rev-vdW-DF2 predicts that the band of the umbrella of SiH3 bonded to Si (one mode per cell) at the reacting site after the step SiH3Cl(g) → SiH3* + Cl* (at two bonded surface atoms (bare Si and bare Si)) on otherwise hydrogen-covered silicon (110) face (cell covering 1.3 square nanometres) (remark: the product may have lower forms) has a harmonic normal-mode frequency of 834 cm^-1. r2SCAN+rVV10 predicts that the band of the C-C stretch of CH bonded to two C (mixed with the bend of CH bonded to two C; the highest in wavenumber of 4 such; 2 modes per cell) at the reacting site after the step O-H* + SiPh(OMe)3 → O-SiPh(OMe)2* + MeOH on low-cristobalite SiO₂(101) (single-silanol coverage: 4.9 nm⁻²) (cell covering 1.6 square nanometres) (remark: such values missed their lab check in r2SCAN+rVV10; the product may have lower forms) has an intensity-weighted average harmonic wavenumber of 1628 cm^-1 and a harmonic wavenumber with deuterium substituted for hydrogen of 1592 cm^-1.